DFT results

With r2SCAN, we obtain for Hf2FeIr (space group P4/mmm) a shear modulus of elasticity of 71.5 GPa, an E of 190 GPa and an A^U of 0.06.
With r2SCAN, we obtain for CaIrGa (space group Pnma, orthorhombic) a principal component of the electric field gradient at the iridium site of 11.4 ×10²¹ V/m² and an EFG asymmetry (Ir) of 0.62.
Calculations on CaMn₂O₄ (space group Fddd, orthorhombic) with r²SCAN + SOC yield a μ_orb of Mn (spins ∥ c) of -0.017 μ_B and a μ_orb of Mn (spins ∥ a) of -0.001 μ_B.
Calculations on Mn₃Sc₃Se₈ (space group R3̄m, rhombohedral) with r²SCAN + SOC yield a magnetocrystalline anisotropy constant of 0.082 MJ/m³ and a magnetic anisotropy energy (MAE) of 0.057 meV per magnetic atom.
With r2SCAN, we obtain for the 193Ir Mössbauer spectrum of Rh₂IrSn₄ (space group C2/m, monoclinic) a quadrupole splitting ΔEQ of Ir of 1.88 mm/s, a principal component of the electric field gradient at the iridium site of 12.1 ×10²¹ V/m² and an EFG asymmetry (Ir) of 0.22.
Calculations on FeV₄O₁₂ (space group P1, triclinic) with r²SCAN+U yield an E_form of -2.05 eV per atom.
Calculations on substitutional Al on the Ge site in TiGeO₄ (space group P2₁/c, monoclinic) (under the most favorable growth conditions for the defect) with r²SCAN with HSE06 band edges yield a ΔHf (EF = E_VBM + Eg/2) of 0.26 eV.
With r2SCAN, we obtain for Ca₈NiAu₂ (space group C2/m, monoclinic) a principal component of the electric field gradient at the gold site of 12.2 ×10²¹ V/m² and an EFG asymmetry (Au) of 0.15.
With r²SCAN + SOC, we obtain for Fr₂LiMoI₆ (space group Fm3̄m, cubic) a μ_orb of Mo (spins ∥ c) of 0.040 μ_B and a μ_orb of Mo (spins ∥ a) of 0.040 μ_B.
With r2SCAN, we obtain for NaScP₂S₆ (space group Fdd2, orthorhombic) a root mean square displacement (RMSD) of P along the crystallographic a axis at 298 K of 0.132 Å, a √⟨u_b²⟩ of P at 298 K of 0.117 Å, a P c-axis RMS displacement at 298 K of 0.109 Å, a root mean square displacement (RMSD) of S along the crystallographic a axis at 298 K of 0.150 Å, a √⟨u_b²⟩ of S at 298 K of 0.138 Å and a S c-axis RMS displacement at 298 K of 0.132 Å.
With r2SCAN, we obtain for ScNiPt₄Ga₂ (space group P4/mmm, tetragonal) a principal component of the electric field gradient at the platinum site of 11.5 ×10²¹ V/m² and an EFG asymmetry (Pt) of 0.20.
With r2SCAN, we obtain for the 197Au Mössbauer spectrum of CsRbAu₂Hg₂ (space group P3̄m1, trigonal) a quadrupole splitting ΔEQ of Au of 1.87 mm/s, a principal component of the electric field gradient at the gold site of 17.6 ×10²¹ V/m² and an EFG asymmetry (Au) of 0.00.
With r²SCAN+rVV10, we obtain for Tl3Cd2NpSe6 (space group C2/m) a centroid of the occupied Tl 6s PDOS (E_VBM = 0) of -4.62 eV and a centroid of the occupied Cd 4d PDOS (E_VBM = 0) of -8.44 eV.
Calculations on Li4V2OF7 (space group Cm) with r²SCAN+U shifted to the HSE06 gap yield a theoretical maximum power conversion efficiency of a 0.5 μm thick solar cell from direct absorption of 7.3 %.
With r²SCAN with HSE06 band edges, we obtain for substitutional Nb on the Ti site in ScTiSbO₆ (space group P3̄1c, trigonal) (under the most favorable growth conditions for the defect) a ΔHf (EF = E_VBM + Eg/2) of -0.06 eV.
Calculations on La₃Mg₃Pt₂In (space group P6̄2m, hexagonal) with r2SCAN yield a principal component of the electric field gradient at the platinum site of 27.7 ×10²¹ V/m² and an EFG asymmetry (Pt) of 0.00.
With r2SCAN, we obtain for the 197Au Mössbauer spectrum of CeAuSn (space group P6₃/mmc, hexagonal) a quadrupole splitting ΔEQ of Au of 3.60 mm/s, a principal component of the electric field gradient at the gold site of 34.0 ×10²¹ V/m² and an EFG asymmetry (Au) of 0.00.
Calculations on Co₄Ni₇Cu (space group P3̄m1, trigonal) with r²SCAN + SOC yield a magnetocrystalline anisotropy constant of 0.86 MJ/m³, a magnetic anisotropy energy (MAE) of 0.062 meV per magnetic atom, a μ₀H_a of 1.9 T, a magnetic hardness parameter κ of 0.93 and a theoretical (BH)_max of 248 kJ/m³.
With HSE06 + SOC, we obtain for Al0.0625Ga0.9375N/In0.3125Ga0.6875N on ZnO(0001) (remark: this method failed a lab check: barrier for holes) a VBO (Al₀.₀₆₂₅Ga₀.₉₃₇₅N relative to In₀.₃₁₂₅Ga₀.₆₈₇₅N) of -0.246 eV.
With r²SCAN + SOC, we obtain for V2WCo9 (space group R3m) a μ_orb of W (spins ∥ c) of 0.004 μ_B and a μ_orb of W (spins ∥ a) of 0.004 μ_B.
Calculations on Co₅B₂P (space group I4/mcm, tetragonal) with r²SCAN + SOC yield a magnetocrystalline anisotropy constant of -0.71 MJ/m³ and a magnetic anisotropy energy (MAE) of -0.064 meV per magnetic atom.
Calculations on holes in Ni₂Sc₂O₇ (space group Fd3̄m, cubic) with HSE06 + SOC yield a thermopower at 900 K for a doping level of 1e+18 cm⁻³ of 824 uV/K, a thermopower at 900 K for a doping level of 1e+19 cm⁻³ of 626 uV/K, a thermopower at 900 K for a doping level of 1e+20 cm⁻³ of 428 uV/K and a thermopower at 900 K for a doping level of 1e+21 cm⁻³ of 231 uV/K.
With HSE06 + SOC, we obtain for Zn₃In₂S₆ (space group P3m1, trigonal) an undoped conductivity σ along lattice vector c divided by scattering time τ at 600 K of 0.0023 ×10¹⁸ per Ω m s and an undoped conductivity σ along lattice vector c divided by scattering time τ at 900 K of 0.037 ×10¹⁸ per Ω m s.
With r²SCAN+rVV10, we obtain for P-43m Cu3NbS4(110) on P-4m2 Si3Ge(112) [diamond structure (110)] a work of separation (WoS) of 0.89 J m-2 and an interface dipole potential of 0.88 eV.